First-principles data

Compound & Symmetry & Case & Theory & Remark & Formation energy [eV per atom] & experimental value \\
\hline
LuScTa₂O₈ & P2 & - & DFT (PBEsol) & doubtful: it includes the strain energy of another functional's geometry & -3.24 & - \\
La₅Si₃ & I4/mcm & - & DFT (r2SCAN) & doubtful: it includes the strain energy of another functional's geometry & -0.67 & - \\
Fe₂Pt₃Pd₃ & P4mm & - & MACE-MPA-0 (machine-learned potential) & - & -0.16 & - \\
BaCaZr₂O₆ & Imm2 & - & MACE-MPA-0 (machine-learned potential) & - & -3.36 & - \\
ZrW₂TiSi₄ & Pm & - & DFT (PBEsol) & - & -0.44 & - \\
Li₄AsH & I4₁/a & - & WC & - & -0.56 & - \\
Ta₄WZrC₆ & P3m1 & - & DFT (PBE) & - & -0.58 & - \\
WPt6Al6 & Cm & - & PET-OMat-S (machine-learned potential) & - & -0.63 & - \\
B₂Al₄PAs₅ & Cm & - & DFT (r2SCAN) & doubtful: it includes the strain energy of another functional's geometry & -0.30 & - \\
HfSnS₄ & P-3m1 & - & DFT (PBE) & doubtful: it includes the strain energy of another functional's geometry & -0.98 & - \\
TaNb₃As₂Sb₂ & Cm & - & DFT (PBEsol) & - & -0.42 & - \\
ZnSnO₂ & P4mm & - & MACE-MPA-0 (machine-learned potential) & doubtful: it includes the strain energy of another functional's geometry & -1.24 & - \\
Ga₄TeSe₂S & P3m1 & P3m1 ordering, 12% unlike pairs & SevenNet-0+D3(BJ) (machine-learned potential) & - & -0.52 & - \\
Si₈C₇Ge & Pm & - & DFT (r2SCAN) & doubtful: it includes the strain energy of another functional's geometry & -0.09 & - \\
ordered Cd₀.₇₅Hg₀.₂₅Se & Pm & - & DFT (r2SCAN) & doubtful: it includes the strain energy of another functional's geometry & -0.61 & - \\
TiMo & R-3m & - & DFT (PBE) & doubtful: it includes the strain energy of another functional's geometry & 0.20 & - \\
NaAg₂SbS₄ & I-42m & - & PET-OMAD-S (machine-learned potential) & - & -0.33 & - \\
MnSiS₃ & - & 2D sheet & DFT (LDA) & - & -0.61 & - \\
K3GaO3 & C2/m & - & MACE-MPA-0+D3(BJ) (machine-learned potential) & - & -1.83 & - \\
BaPtIn & P-6m2 & - & DFT (PBE) & - & -0.67 & - \\
B1-molybdenum mononitride & - & - & DFT (PBE) & - & -0.04 & MoN (phase not stated): formation enthalpy -0.363 eV/atom \\
WSe3 & P4/ncc & - & revTPSS & - & -0.02 & - \\
YCuOSe & R3m & - & MACE-MPA-0 (machine-learned potential) & - & -1.81 & - \\
rock-salt calcium monotelluride & - & - & LAK & - & -1.74 & formation enthalpy -263.6 kJ/mol (B1, 298.15 K) \\